Calculated properties

Formula	Symmetry	System	Theory	Result
S3SeTaW	P3m1, trigonal	(0001) biaxial strain, ε = +0.5%	PBE+D3(BJ)	unit-cell edge length a 3.276 Å; lattice parameter c 12.16 Å; mass per unit volume 7.932 g cm⁻³; mean distance to the closest neighbouring atom 2.461 Å; shortest Se nearest-neighbour distance 2.544 Å; longest Se–neighbour distance in the first coordination sphere 2.544 Å
ZrS2 (zirconium disulphide)	-	sheet, uniaxial strain εyy = +1.2%, y in-plane and ⊥ shortest lattice vector	PBEsol	EA 5.33 eV
Al2CGeZn	P3m1, trigonal	-	LDA	computed bandgap energy 0.00 eV
VMoCrNi9	R3m	-	PBE	highest spin magnetic moment among all atomic sites 2.440 μB